Crystal & Symmetry & System & Method & Result \\
\hline
K3H2F & Immm, #71 & - & HSE & a-axis length 3.922 angstrom; unit-cell parameter b 5.544 angstrom; c lattice constant 11.80 angstrom; mass density 1.790 g/cm3; mean nearest-neighbour distance 2.744 angstrom; mean bond length at the K site for 6-fold coordination 2.776 angstrom \\
silver tetraiodozincate & Pmn2_1, #31 & Zn-site Hg, 1 in 4 & HSE & a-axis length 9.292 angstrom; unit-cell parameter b 7.794 angstrom; c lattice constant 7.448 angstrom; average bond length at the dopant site (4 nearest neighbors) 2.823 angstrom; volume change per atom 1.356 % \\
PbCd3Se3Te & Pmm2, #25 & Te-site I, 1 in 4 & r²SCAN & a-axis length 4.526 angstrom; unit-cell parameter b 9.178 angstrom; c lattice constant 6.469 angstrom; average bond length at the dopant site (4 nearest neighbors) 3.098 angstrom; volume change per atom 1.804 % \\
Mg6La2Ge3 & P-62m, #189 & - & r²SCAN & a-axis length 8.256 angstrom; c lattice constant 4.373 angstrom; mass density 4.127 g/cm3; mean nearest-neighbour distance 2.779 angstrom; minimum interatomic distance 2.646 angstrom \\